Calculated properties

Crystal	Symmetry	Functional	Result
AcFeSbO$_{6}$	P$\bar{3}$1c, no. 163	r²SCAN+U	ab-plane hole mass 3.0 m₀; hole eff. mass (c direction) 2.0 m₀
Na$_{2}$NbSe$_{3}$	P$\bar{1}$, no. 2	r²SCAN	effective mass of holes in a direction inclined at 7° to [01$\bar{1}$] 1.8 m₀; effective mass of holes in a direction inclined at 13° to [111] 4.5 m₀; effective mass of holes in a direction inclined at 23° to [1$\bar{1}$$\bar{1}$] 5.7 m₀
FrPuSbO$_{6}$	C2/m, no. 12	r²SCAN	effective mass of holes at 4° to the ab-plane normal 5.4 m₀; m* of holes at 4° from the a-axis 11 m₀; hole effective mass along the b axis 16 m₀
AgCd$_{2}$GaSe$_{2}$S$_{2}$	Cm, no. 8	r²SCAN+rVV10	hole effective mass along the b axis 0.22 m₀; hole effective mass at 9° from the c axis 2.0 m₀; m$_{h}$ at 9° to the (100) plane normal 3.6 m₀
PbBiInCl6	P-31c	r²SCAN+rVV10	ab-plane hole mass 0.89 m₀; hole eff. mass (c direction) 0.69 m₀
RbBiP$_{2}$S$_{6}$	P2$_{1}$, no. 4	r²SCAN+rVV10	hole effective mass at 4° from the c axis 1.6 m₀; m$_{h}$ at 4° to the (100) plane normal 3.4 m₀; hole effective mass along the b axis 5.1 m₀
C$_{6}$H$_{16}$N$_{2}$O$_{6}$	P2$_{1}$, no. 4	r²SCAN+rVV10	hole effective mass at 3° from the c axis 3.4 m₀
C16H17NO6	P-1	r²SCAN+rVV10	m$_{h}$ at 15° to the (100) plane normal 6.2 m₀; hole effective mass at 10° from the c axis 14 m₀; effective mass of holes at 6° to the ac-plane normal 41 m₀
CrSeI	Cmcm, no. 63	r²SCAN+rVV10	hole eff. mass (c direction) 0.14 m₀; a-axis hole effective mass 1.1 m₀; hole effective mass along the b axis 2.5 m₀
C$_{6}$H$_{15}$NO$_{4}$	C2, no. 5	r²SCAN+rVV10	a-axis hole effective mass 22 m₀; hole effective mass along the b axis 23 m₀
PbCrPa$_{2}$O$_{8}$	Cmmm, no. 65	r²SCAN	hole eff. mass (c direction) 0.59 m₀; hole effective mass along the b axis 1.2 m₀; a-axis hole effective mass 2.9 m₀
Ag$_{5}$BiS$_{4}$	Pmmn, no. 59	r²SCAN	a-axis hole effective mass 0.21 m₀; hole effective mass along the b axis 2.3 m₀; hole eff. mass (c direction) 3.8 m₀